tetragonal GaAgMg2S4 (I-42m); TASK; median energy of the optical transitions 8.400 eV
monoclinic HgCd4SeTe4 (Cm), (010) surface, 9.1-Å-thick slab; HISS; electron affinity 3.81 eV
orthorhombic CrAsSe (Pca21); HSE06; calculated widest gap near the Fermi level 1.476 eV; calculated gap between filled and empty levels 1.476 eV; largest spin moment on one atom 3.202 μB
Tl3CoCl5 (I4/mcm), neutral Tl vacancy (10-fold site), 36-atom cell; r2SCAN; mean outward shift of the defect site's first shell of neighbours 0.119 Å; largest shift of a host atom 0.313 Å
tetragonal ZnAu2MgBa (I-4m2), (100) surface, 8.7-Å-thick slab; r2SCAN; surface energy 0.79 J/m2
Mg2Ag3In (Cmmm), neutral Ag vacancy (next to 6 Ag, 3 In and 5 Mg), 36-atom cell; HISS; density of states within about 0.4 eV of the Fermi level 0.201 states/eV per atom
tetragonal Ag2BeCl4 (I-42m); r2SCAN; shear modulus (Hill average) 1.66 GPa; Young's modulus (Hill average) 4.83 GPa; elastic constant C11 20.56 GPa; elastic constant C12 18.32 GPa; elastic constant C13 21.99 GPa; elastic constant C33 27.77 GPa
orthorhombic Al2GaPdLa (Imm2), (010) surface, 8.7-Å-thick slab; BEEF-vdW (remark: doubtful: it includes the strain energy of another functional's geometry); surface energy 1.18 J/m2
tetragonal Li2RbF3 (I4/mmm), point defect V_Li^{0}, 30-atom supercell; WC; calculated widest gap near the Fermi level 7.263 eV; calculated gap between filled and empty levels 0.000 eV
monoclinic Ni5Pt5Fe2 (C2/m), point defect V_Pt^{0} (next to 8 Ni and 4 Pt), 36 atoms per supercell, pure elements as reference; PBEsol; defect formation energy 1.75 eV
rhombohedral Hf3SSe2Te3 (R3), atomically thin sheet, 2 ML; BEEF-vdW (remark: doubtful); work function 4.99 eV
monoclinic Cu3Ni8 (C2/m); PBEsol; longitudinal speed of sound in a polycrystal 5.941 km/s; transverse speed of sound in a polycrystal 3.087 km/s; elastic Debye temperature 468.2 K
Pt5Ni7 (C2/m), (001) surface, 16.4 Å film; PBEsol; net moment 0.54 μB/atom
monoclinic ZnHf2C (P21/m), point defect Hf_i^{0}, 32-atom supercell; HSE06; density of states within about 0.4 eV of the Fermi level 0.287 states/eV per atom
Ta4VN5 (P-6m2), neutral V vacancy, 40-atom cell; BEEF-vdW; density of states within about 0.4 eV of the Fermi level 0.260 states/eV per atom; spin polarisation near the Fermi level 25.67 %; net spin moment of the cell 1.592 μB; largest spin moment on one atom 0.540 μB
orthorhombic Mo4W3Ta (Pmmm), point defect V_Ta^{0}, 32 atoms per supercell, pure elements as reference; PBEsol; defect formation energy 4.48 eV
monoclinic V3Ba2O9 (P21), point defect Hf_V (site 3 of 3), sublattice concentration 1/6; r2SCAN0; calculated gap between filled and empty levels 4.744 eV; net spin moment of the cell 1 μB; largest spin moment on one atom 1.019 μB
cubic ZnMgSc6O2 (Fm-3m); MS0; energy of formation -1.36 eV/atom
Rh3Cu (I4/mmm); PBEsol; lowest optical phonon at the zone centre (negative if imaginary) 106.4 cm⁻¹
trigonal AlIn5N4As2 (P3m1), point defect V_As^{0} (next to 4 In), 36 atoms per supercell, pure elements as reference; PET-OMat-S (machine-learned potential); defect formation energy -1.26 eV
monoclinic PtSn3S6Te2 (Cm); HSE06; calculated widest gap near the Fermi level 0.597 eV; calculated gap between filled and empty levels 0.597 eV
trigonal Mo2TiSi2C5 (P3m1), point defect V_C^{0} (site 1 of 5), 40-atom supercell; r2SCAN+SOC; density of states within about 0.4 eV of the Fermi level 0.473 states/eV per atom
Co15PdMn8Ga8 (F-43m); optB88-vdW; density of states within about 0.4 eV of the Fermi level 0.618 states/eV per atom; spin polarisation near the Fermi level 61.30 %; largest spin moment on one atom 2.758 μB
cubic AlMo2Ti (F-43m), point defect Ga_Al, sublattice concentration 1/16; LDA; density of states within about 0.4 eV of the Fermi level 0.917 states/eV per atom
orthorhombic AlCoRu (Cmcm); PBEsol; density of states within about 0.2 eV of the Fermi level 0.946 states/eV per atom; spin polarisation near the Fermi level -16.42 %; largest spin moment on one atom 1.528 μB
La2Cu3Si (P63/mmc), (10-10) surface, 14.3 Å film; HSE06; calculated band gap 0.00 eV
orthorhombic Ta2LuLaN4O2 (Fmm2); MACE-MPA-0 (machine-learned potential); energy of formation -1.97 eV/atom
AlBiS2 (R-3m), (11-20) surface, 8.7 Å film; rev-vdW-DF2 (remark: doubtful: it includes the strain energy of another functional's geometry); surface energy 0.68 J/m2
tetragonal Sr5SSe4 (I4/mmm); r2SCAN+SOC (remark: doubtful); mean electron mass 0.40 m_e
NbMo4WCN5 (Pm); PET-MAD-S 1.6 (machine-learned potential); transverse speed of sound in a polycrystal 3.587 km/s; elastic Debye temperature 547.4 K
cubic Zr2La2O7 (Fd-3m), point defect Eu_La, sublattice concentration 1/8; r2SCAN; substitution energy 1.59 eV
RhCu5Al6 (Cmmm), (010) surface, 18.9 Å film; HSE06; density of states within about 0.2 eV of the Fermi level 0.185 states/eV per atom